Q: What does transition-state theory on r2SCAN+rVV10 give for the reaction HfCp(NMe2)3 → C11H22HfN3* + H* (by C-H scission; HfCp(NMe2)3 = (cyclopentadienyl)tris(dimethylamido)hafnium) at a full inhibitor layer of HCOOH (bound by HCOOH → CHO2* + ½ H2; 7.4 per nm²) on clean tungsten (110) surface (at a gas pressure of 10 Pa, in a 1.48 nm² simulation cell) (remark: not checked against measurements; assumes that the H is carried off; the inhibitors move aside, over an unknown barrier; with estimated vibrations)?
A: The log10 of the net rate per site in s⁻¹ at 150 °C, ignoring competing reactions is -10.0, the log10 of the net rate per site in s⁻¹ at 250 °C, ignoring competing reactions is -9.4 and the log10 of the net rate per site in s⁻¹ at 350 °C, ignoring competing reactions is -9.0.

Q: What does transition-state theory on ωB97M-V//r2SCAN+rVV10 give for the reaction Mo(CO)5* + H2 → Mo(CO)5(H2) (which leaves the surface) on β-Si3N4(0001) with 6.0 OH and 6.0 NH per nm², carrying the product of Mo(CO)6 → Mo(CO)5* + CO (at a gas pressure of 10 Pa, in a 1.50 nm² simulation cell) (remark: not checked against measurements; the saddle may be that of another motion; the slab has a lower form)?
A: The log10 of the net rate per site in s⁻¹ at 150 °C, ignoring competing reactions is -2.1, the log10 of the net rate per site in s⁻¹ at 250 °C, ignoring competing reactions is -0.8, the log10 of the net rate per site in s⁻¹ at 350 °C, ignoring competing reactions is 0.1 and the log10 of the net rate per site in s⁻¹ at 450 °C, ignoring competing reactions is 0.7.

Task: estimate the transition-state theory on ωB97M-V//r2SCAN+rVV10 result for the reaction O-H* + Mo(C6H6)2 → O-Mo(C6H6)(C6H6·H)* on methylated amorphous SiO₂ with 2.8 Si-CH₃/nm² and 1.4 OH/nm² (model of SiOCH) (at a gas pressure of 10 Pa, in a 1.45 nm² simulation cell) (remark: r2SCAN+rVV10 missed its lab check on sticking probabilities; a lower path may exist; a structure isn't fully relaxed; one patch of a glass that a learned potential made; the product can fall back, so it assumes a further step that takes 1 s; the slab may have a lower form).
Answer: log10 of the net rate per site in s⁻¹ at 150 °C, ignoring competing reactions -12.1, log10 of the net rate per site in s⁻¹ at 250 °C, ignoring competing reactions -10.4, log10 of the net rate per site in s⁻¹ at 350 °C, ignoring competing reactions -10.8 and log10 of the net rate per site in s⁻¹ at 450 °C, ignoring competing reactions -11.2

Task: estimate the transition-state theory on optB88-vdW//r2SCAN+rVV10 result for the reaction [C2H3O2]* + HfCl4 → Cl* + [C2H3O2]HfCl3* at a full inhibitor layer of acetic acid (bound by AcOH → C2H3O2* + ½ H2; 7.6 per nm²) on clean ruthenium (0001) surface (at a gas pressure of 10 Pa, in a 1.57 nm² simulation cell) (remark: not checked against measurements; a chelated product may be lower; a product has no bond to the surface, and might desorb; with estimated vibrations).
Answer: log10 of the net rate per site in s⁻¹ at 150 °C, ignoring competing reactions -14.5, log10 of the net rate per site in s⁻¹ at 250 °C, ignoring competing reactions -11.9 and log10 of the net rate per site in s⁻¹ at 350 °C, ignoring competing reactions -10.1

Task: estimate the transition-state theory on r2SCAN+rVV10 result for the reaction Ru(dmbd)(CO)3 → Ru(dmbd)(CO)2* + CO* (Ru(dmbd)(CO)3 = tricarbonyl(2,3-dimethylbutadiene)ruthenium) at a full inhibitor layer of aniline (bound by aniline → C6H6N* + ½ H2; 4.5 per nm²), less one molecule per cell, on TiN(100) (clean surface) (at a gas pressure of 10 Pa, in a 1.78 nm² simulation cell) (remark: not checked against measurements; the product can fall back, so it assumes a further step that takes 1 s; with estimated vibrations).
Answer: log10 of the net rate per site in s⁻¹ at 150 °C, ignoring competing reactions -23.4, log10 of the net rate per site in s⁻¹ at 250 °C, ignoring competing reactions -22.1 and log10 of the net rate per site in s⁻¹ at 350 °C, ignoring competing reactions -21.1

Task: estimate the transition-state theory on rev-vdW-DF2//r2SCAN+rVV10 result for the reaction [C2H3O2]* + AlMe2(OiPr) → Me* + [C2H3O2]AlMe(OiPr)* (AlMe2(OiPr) = isopropoxodimethylaluminium) at a full inhibitor layer of acetic acid (bound by AcOH + OH* → C2H3O2* + H2O; 5.4 per nm²) on amorphous Al₂O₃ with 7.2 OH per 100 Å² of surface (at a gas pressure of 10 Pa, in a 1.11 nm² simulation cell) (remark: not checked against measurements; one patch of a glass that a learned potential made; the product can fall back, so it assumes a further step that takes 1 s; the reference layer relaxed to a lower form; the slab has a lower form; with estimated vibrations).
Answer: log10 of the net rate per site in s⁻¹ at 150 °C, ignoring competing reactions -25.1, log10 of the net rate per site in s⁻¹ at 250 °C, ignoring competing reactions -23.9 and log10 of the net rate per site in s⁻¹ at 350 °C, ignoring competing reactions -23.1

Q: What does transition-state theory on rev-vdW-DF2//r2SCAN+rVV10 give for the reaction O-H* + HfCp(NMe2)3 → O-Hf(C5H5)(NMe2)2* + HNMe2 (HfCp(NMe2)3 = (cyclopentadienyl)tris(dimethylamido)hafnium) at a full inhibitor layer of benzenethiol (bound by PhSH + OH* → C6H5S* + H2O; 4.2 per nm²), less one molecule per cell, on amorphous HfO₂ with 6.7 OH per 100 Å² of surface (at a gas pressure of 10 Pa, in a 1.19 nm² simulation cell) (remark: not checked against measurements; a surface atom is drawn up, over an unknown barrier; from a constrained structure, not a true saddle; one patch of a glass that a learned potential made; the true top may be higher; with estimated vibrations)?
A: The log10 of the net rate per site in s⁻¹ at 150 °C, ignoring competing reactions is -10.7, the log10 of the net rate per site in s⁻¹ at 250 °C, ignoring competing reactions is -10.0 and the log10 of the net rate per site in s⁻¹ at 350 °C, ignoring competing reactions is -9.5.

Q: What does transition-state theory on r2SCAN+rVV10 give for the reaction [C6H6N]* + Hf(OtBu)4 → OtBu* + [C6H6N]Hf(OtBu)3 (Hf(OtBu)4 = tetrakis(tert-butoxo)hafnium) at a full inhibitor layer of aniline (bound by aniline → C6H6N* + ½ H2; 5.4 per nm²), less one molecule per cell, on bare Cu(111) (1.48 nm² cell, gas at 10 Pa) (remark: not checked against measurements; a higher saddle may lie on the way; a surface atom is drawn up, over an unknown barrier; an inhibitor lifts off the surface, over an unknown barrier; an unconfirmed saddle; with estimated vibrations)?
A: The log10 of the net rate per site in s⁻¹ at 150 °C, ignoring competing reactions is -31.5, the log10 of the net rate per site in s⁻¹ at 250 °C, ignoring competing reactions is -26.3 and the log10 of the net rate per site in s⁻¹ at 350 °C, ignoring competing reactions is -22.8.